Computed values

CrNa₃Np₂S₆ [C2/m] by r2SCAN → electron DOS mass mde 2.0 m_e, effective density of states in the conduction band at 300 K 7e+19 per cm³, energy difference from the first conduction band to the next with the same spin 0.04 eV, energy separation to the opposite-spin conduction band minimum 0.85 eV, effective mass of a hole (m*h) 2.4 m_e, density-of-states mass md* for holes 1.7 m_e
As₂Ba₃O₁₆P₄ [C2/c] by r2SCAN → electron DOS mass mde 8.6 m_e, effective density of states in the conduction band at 300 K 6.3e+20 per cm³, energy separation to the next conduction band 0.04 eV, effective mass of a hole (m*h) 15 m_e, density-of-states mass md* for holes 16 m_e, VB effective density of states at 300 K 1.5e+21 per cm³
NaZnCrO4 [I-4] by r2SCAN+U → electron DOS mass mde 2.8 m_e, effective density of states in the conduction band at 300 K 1.2e+20 per cm³, energy difference from the first conduction band to the next with the same spin 1.66 eV, energy separation to the opposite-spin conduction band minimum 0.88 eV, effective mass of a hole (m*h) 3.5 m_e, density-of-states mass md* for holes 6.4 m_e
C₁₃H₈N₂O₅ [P1̄] by r2SCAN+rVV10 → electron DOS mass mde 8.0 m_e, effective density of states in the conduction band at 300 K 5.7e+20 per cm³, energy separation to the next conduction band 0.01 eV, effective mass of a hole (m*h) 24 m_e, density-of-states mass md* for holes 13 m_e, VB effective density of states at 300 K 1.1e+21 per cm³
C₆H₁₄Cl₂N₂O₂Pt [Pc] by r2SCAN+rVV10 → electron DOS mass mde 10 m_e, effective density of states in the conduction band at 300 K 8.5e+20 per cm³, energy separation to the next conduction band 0.00 eV, effective mass of a hole (m*h) 34 m_e, density-of-states mass md* for holes 13 m_e, VB effective density of states at 300 K 1.2e+21 per cm³
Cl₄FrMnTl [P2₁/m] by r2SCAN+U+rVV10 → electron DOS mass mde 2.3 m_e, effective density of states in the conduction band at 300 K 8.9e+19 per cm³, energy difference from the first conduction band to the next with the same spin 0.20 eV, effective mass of a hole (m*h) 2.5 m_e, density-of-states mass md* for holes 5.0 m_e, VB effective density of states at 300 K 2.8e+20 per cm³
Fr2TcF6 [Fm-3m] by r2SCAN → electron DOS mass mde 18 m_e, effective density of states in the conduction band at 300 K 2e+21 per cm³, energy difference from the first conduction band to the next with the same spin 0.00 eV, energy separation to the opposite-spin conduction band minimum 1.36 eV, density-of-states mass md* for holes 34 m_e, VB effective density of states at 300 K 5e+21 per cm³
Fe₅Li₅O₂₄Si₇ [P1] by r2SCAN+U → electron DOS mass mde 14 m_e, effective density of states in the conduction band at 300 K 1.3e+21 per cm³, energy difference from the first conduction band to the next with the same spin 0.14 eV, energy separation to the opposite-spin conduction band minimum 0.17 eV, effective mass of a hole (m*h) 7.6 m_e, density-of-states mass md* for holes 4.4 m_e
C₃HgKN₃S₃ [P2₁/m] by r2SCAN → electron DOS mass mde 1.5 m_e, effective density of states in the conduction band at 300 K 4.7e+19 per cm³, energy separation to the next conduction band 0.43 eV, effective mass of a hole (m*h) 2.9 m_e, density-of-states mass md* for holes 2.8 m_e, VB effective density of states at 300 K 1.2e+20 per cm³
BaCaCoN₂ [C2/m] by r2SCAN → electron DOS mass mde 2.0 m_e, effective density of states in the conduction band at 300 K 7.3e+19 per cm³, energy difference from the first conduction band to the next with the same spin 0.45 eV, effective mass of a hole (m*h) 3.8 m_e, density-of-states mass md* for holes 3.7 m_e, VB effective density of states at 300 K 1.8e+20 per cm³
LaNOSr [P4/mmm] by r2SCAN → electron DOS mass mde 0.51 m_e, effective density of states in the conduction band at 300 K 9.1e+18 per cm³, energy separation to the next conduction band 2.38 eV, effective mass of a hole (m*h) 0.65 m_e, density-of-states mass md* for holes 1.4 m_e, VB effective density of states at 300 K 4.4e+19 per cm³
BrF₄Na [I4/mcm] by r2SCAN → electron DOS mass mde 1.1 m_e, effective density of states in the conduction band at 300 K 3e+19 per cm³, energy separation to the next conduction band 0.22 eV, effective mass of a hole (m*h) 20 m_e, density-of-states mass md* for holes 23 m_e, VB effective density of states at 300 K 2.7e+21 per cm³
Br₆MgNpRb [P3̄1c] by r2SCAN+rVV10 → electron DOS mass mde 22 m_e, effective density of states in the conduction band at 300 K 2.6e+21 per cm³, energy difference from the first conduction band to the next with the same spin 0.00 eV, energy separation to the opposite-spin conduction band minimum 0.84 eV, effective mass of a hole (m*h) 30 m_e, density-of-states mass md* for holes 13 m_e
AgO₆RuTe [P3̄1c] by r2SCAN → electron DOS mass mde 3.9 m_e, effective density of states in the conduction band at 300 K 1.9e+20 per cm³, energy difference from the first conduction band to the next with the same spin 0.00 eV, effective mass of a hole (m*h) 2.2 m_e, density-of-states mass md* for holes 2.7 m_e, VB effective density of states at 300 K 1.1e+20 per cm³
Pd2OF2 [I41/amd] by r2SCAN → electron DOS mass mde 7.6 m_e, effective density of states in the conduction band at 300 K 5.3e+20 per cm³, energy separation to the next conduction band 0.82 eV, effective mass of a hole (m*h) 6.0 m_e, density-of-states mass md* for holes 13 m_e, VB effective density of states at 300 K 1.1e+21 per cm³
C₁₃H₁₀FNO [P1̄] by r2SCAN+rVV10 → electron DOS mass mde 7.8 m_e, effective density of states in the conduction band at 300 K 5.5e+20 per cm³, energy separation to the next conduction band 0.00 eV, effective mass of a hole (m*h) 9.7 m_e, density-of-states mass md* for holes 10 m_e, VB effective density of states at 300 K 8.1e+20 per cm³
Nd2Mo4O15 [P-1] by r2SCAN → electron DOS mass mde 8.9 m_e, effective density of states in the conduction band at 300 K 6.7e+20 per cm³, energy separation to the next conduction band 0.29 eV, effective mass of a hole (m*h) 13 m_e, density-of-states mass md* for holes 10 m_e, VB effective density of states at 300 K 7.9e+20 per cm³
AsPPb₂Rb₂ [P3m1] by r2SCAN+rVV10 → electron DOS mass mde 0.26 m_e, effective density of states in the conduction band at 300 K 3.3e+18 per cm³, energy separation to the next conduction band 0.35 eV, effective mass of a hole (m*h) 0.50 m_e, density-of-states mass md* for holes 1.6 m_e, VB effective density of states at 300 K 5e+19 per cm³
Ag₂Cl₄KLi [I222] by r2SCAN+rVV10 → electron DOS mass mde 0.48 m_e, effective density of states in the conduction band at 300 K 8.2e+18 per cm³, energy separation to the next conduction band 2.65 eV, effective mass of a hole (m*h) 0.93 m_e, density-of-states mass md* for holes 0.98 m_e, VB effective density of states at 300 K 2.4e+19 per cm³
Cd₃Mg₂Se₅ [I4̄m2] by r2SCAN+rVV10 → electron DOS mass mde 0.16 m_e, effective density of states in the conduction band at 300 K 1.6e+18 per cm³, energy separation to the next conduction band 1.51 eV, effective mass of a hole (m*h) 1.0 m_e, density-of-states mass md* for holes 2.0 m_e, VB effective density of states at 300 K 7.1e+19 per cm³
O₄PtV [I4₁md] by r2SCAN → electron DOS mass mde 5.9 m_e, effective density of states in the conduction band at 300 K 3.6e+20 per cm³, energy difference from the first conduction band to the next with the same spin 0.14 eV, effective mass of a hole (m*h) 3.0 m_e, density-of-states mass md* for holes 6.7 m_e, VB effective density of states at 300 K 4.4e+20 per cm³
Lu₄O₁₂Zr₃ [P1̄] by r2SCAN → electron DOS mass mde 2.2 m_e, effective density of states in the conduction band at 300 K 8.4e+19 per cm³, energy separation to the next conduction band 0.32 eV, effective mass of a hole (m*h) 6.6 m_e, density-of-states mass md* for holes 12 m_e, VB effective density of states at 300 K 1.1e+21 per cm³
Ca₂O₆TiV [C2/m] by r2SCAN+U → electron DOS mass mde 1.9 m_e, effective density of states in the conduction band at 300 K 6.5e+19 per cm³, energy difference from the first conduction band to the next with the same spin 0.12 eV, effective mass of a hole (m*h) 7.0 m_e, density-of-states mass md* for holes 17 m_e, VB effective density of states at 300 K 1.7e+21 per cm³
HoNa₃Pm₂Se₆ [C2/m] by r2SCAN+rVV10 → electron DOS mass mde 1.3 m_e, effective density of states in the conduction band at 300 K 3.6e+19 per cm³, energy separation to the next conduction band 0.36 eV, effective mass of a hole (m*h) 0.96 m_e, density-of-states mass md* for holes 1.8 m_e, VB effective density of states at 300 K 6.1e+19 per cm³
NaCo(SO₄)F·2H₂O [P2₁/m] by r2SCAN+U → electron DOS mass mde 42 m_e, effective density of states in the conduction band at 300 K 6.7e+21 per cm³, energy difference from the first conduction band to the next with the same spin 0.00 eV, effective mass of a hole (m*h) 29 m_e, density-of-states mass md* for holes 19 m_e, VB effective density of states at 300 K 2e+21 per cm³
C₁₄H₂₈Cu₂O₂₀ [P1̄] by r2SCAN+rVV10 → electron DOS mass mde 6.0 m_e, effective density of states in the conduction band at 300 K 3.6e+20 per cm³, energy difference from the first conduction band to the next with the same spin 0.03 eV, energy separation to the opposite-spin conduction band minimum 1.24 eV, effective mass of a hole (m*h) 7.3 m_e, density-of-states mass md* for holes 7.2 m_e
CsCdPuTe3 [Cmcm] by r2SCAN+rVV10 → electron DOS mass mde 4.6 m_e, effective density of states in the conduction band at 300 K 2.5e+20 per cm³, energy difference from the first conduction band to the next with the same spin 0.01 eV, energy separation to the opposite-spin conduction band minimum 1.24 eV, effective mass of a hole (m*h) 0.65 m_e, density-of-states mass md* for holes 0.47 m_e
Ce₄MoO₁₀ [R3̄m] by r2SCAN+U → electron DOS mass mde 20 m_e, effective density of states in the conduction band at 300 K 2.2e+21 per cm³, energy difference from the first conduction band to the next with the same spin 0.02 eV, energy separation to the opposite-spin conduction band minimum 0.01 eV, effective mass of a hole (m*h) 5.1 m_e, density-of-states mass md* for holes 6.1 m_e
CoGeO₆Y₂ [P2₁/c] by r2SCAN+U → electron DOS mass mde 26 m_e, effective density of states in the conduction band at 300 K 3.3e+21 per cm³, energy difference from the first conduction band to the next with the same spin 0.00 eV, effective mass of a hole (m*h) 3.6 m_e, density-of-states mass md* for holes 3.5 m_e, VB effective density of states at 300 K 1.7e+20 per cm³
GaLiO₈Rh₄ [F4̄3m] by r2SCAN → electron DOS mass mde 1.2 m_e, effective density of states in the conduction band at 300 K 3.2e+19 per cm³, energy separation to the next conduction band 0.47 eV, effective mass of a hole (m*h) 4.4 m_e, density-of-states mass md* for holes 12 m_e, VB effective density of states at 300 K 1e+21 per cm³
AgCl₆W [P1̄] by r2SCAN+U+rVV10 → electron DOS mass mde 0.67 m_e, effective density of states in the conduction band at 300 K 1.4e+19 per cm³, energy difference from the first conduction band to the next with the same spin 0.37 eV, energy separation to the opposite-spin conduction band minimum 0.73 eV, effective mass of a hole (m*h) 1.5 m_e, density-of-states mass md* for holes 1.1 m_e
CsNaO₄Tc [I4̄] by r2SCAN+rVV10 → electron DOS mass mde 27 m_e, effective density of states in the conduction band at 300 K 3.5e+21 per cm³, energy difference from the first conduction band to the next with the same spin 0.36 eV, density-of-states mass md* for holes 22 m_e, VB effective density of states at 300 K 2.6e+21 per cm³